r²SCAN gives Hf2RhIr [Cmcm] a λ_dip (reflectance) of 420 nm and a reflectance R(λ_dip) of 42 %.